First-principles data

According to r²SCAN+rVV10, an Al atom (bonded to 3 C, and to O of the surface) of intact adsorbed AlMe3 on am-InGaZnO4 with a surface OH concentration of 6.9 per nm² (θ = 0.86 nm⁻²) (remark: one small patch, and a learned potential made the glass; the surface is metastable, as it has a lower form; at best metastable, as a reacted form is lower) has an Al-C bond length (min) of 1.97 Å, an Al-C bond length (max) of 2.00 Å, an interatomic distance of the Al-O bond (adsorbate to substrate) of 1.89 Å and a z coordinate relative to the highest non-hydrogen atom of the slab without adsorbate of 1.6 Å. At the r²SCAN+rVV10 level, an Al atom (in C2H6Al; bonded to 2 C, and to 2 O of the surface) of the adsorbed product of the step O-H* + AlMe3 → O-AlMe2* + CH4 on hydroxylated α-Al2O3(0001) termination with 15.3 μ-OH/nm² (θ = 0.73 nm⁻²) (remark: the product may have lower forms) shows an Al-C bond length (min) of 1.98 Å, an Al-C bond length (max) of 2.01 Å, a shortest Al–O bond length to the surface of 1.79 Å, a maximum Al–O bond distance to the substrate of 1.94 Å and a z coordinate relative to the highest non-hydrogen atom of the slab without adsorbate of 1.4 Å. At the r²SCAN+rVV10 level, an Al atom (bonded to 2 C and Cl, and to O of the surface) of intact adsorbed AlMe2Cl on amorphous HfO2 with 6.7 OH per nm² (coverage 0.84 per nm²) (remark: one small patch, and a learned potential made the glass) shows an Al-C bond length (min) of 1.95 Å, an Al-C bond length (max) of 1.96 Å, an Al-Cl bond distance of 2.26 Å, an interatomic distance of the Al-O bond (adsorbate to substrate) of 1.83 Å and a z coordinate relative to the highest non-hydrogen atom of the slab without adsorbate of 0.4 Å. According to r²SCAN+rVV10, an Al atom (in C2H5Al; bonded to 2 C, and to 2 O of the surface) of the adsorbed product of the step O-AlMe2* + H → O-AlMe(CH2)* + H2 (earlier: AlMe3 monomer binds at O-H and loses Me as CH4) on SiO2(101) (α-cristobalite, single SiOH: 4.9 nm⁻²) (θ = 0.61 nm⁻²) (remark: the product may have lower forms) has an Al-C bond length (min) of 1.95 Å, an Al-C bond length (max) of 1.96 Å, a shortest Al–O bond length to the surface of 1.74 Å, a maximum Al–O bond distance to the substrate of 1.99 Å and a z coordinate relative to the highest non-hydrogen atom of the slab without adsorbate of 0.9 Å.